Computed values

Formula; Symmetry; System; Functional; Result
half-Heusler YNiBi; F-43m; -1.5% biaxial strain in the (001) plane; hybrid DFT (HSE06); calculated direct band gap 1.602 eV
barium lead zirconium oxide (BaPbZr2O6); Cm; -2.25% biaxial strain parallel to (100); DFT (PBEsol); conduction-band effective mass 0.60 mₑ